[r2SCAN] Li2CdSiTe3Se in Cm: cell volume per atom = 28.8 Å³/atom
[PBEsol] spinel CdIn2O4 in Fd-3m, Mo_In defect, 1 in 8 (remark: doubtful: the moment doesn't fit the electron count, so bands are partly filled on this k-mesh): net magnetic moment of the simulation cell (spin only) = 2.361 Bohr magnetons, highest spin magnetic moment among all atomic sites = 1.439 Bohr magnetons
[r²SCAN-L] Pd4Si in Fdd2, Ge_Si defect, 25% Ge: average DOS within approximately ±0.4 eV of the Fermi level = 0.467 states/eV per atom
[HSE06] Ta3Ni in Pm-3n, Sc_Ta defect, 1 in 24: average DOS within approximately ±0.4 eV of the Fermi level = 0.616 states/eV per atom
[HSE06] La2Pd6BSn in C2/m: average DOS within approximately ±0.4 eV of the Fermi level = 0.411 states/eV per atom
[LDA] OsCl4 in Cmmm: calculated energy gap between occupied and unoccupied states = 0.111 eV
[HSE06] BaSrSbI in R3m, (11-20)-oriented surface, 9.8 Å film: calculated band-gap energy = 1.66 eV
[PBEsol] La3Au2As4, (010) slab, about 8 Å thick (on the ordered crystal's own axes), with Sb for the outermost As: work function = 4.17 eV
[PBEsol] Mg3MoN4 in Pmn2_1, Ga_Mg defect (site 1 of 2), 1 in 12: substitution energy = 2.32 eV
[r2SCAN] Na2Li2ZrO4 in C2/m, neutral Li interstitial, 27-atom cell: largest displacement of a host atom = 0.500 Å
[WC] SrZnSn2 in P2_1/m: frequency of the lowest Γ-point optical mode (negative values denote imaginary frequencies) = 52.24 cm^-1
[HISS+SOC] AgSbSe in Pnma, (010) surface, 4.3 Å film: electron affinity (EA) = 4.57 eV